| formula | space group | functional | volume [Å³/atom] |
|---|---|---|---|
| ordered Ag$_3$PTe$_{3.5}$S$_{0.5}$ | Pm | HSE06 hybrid DFT | 30 |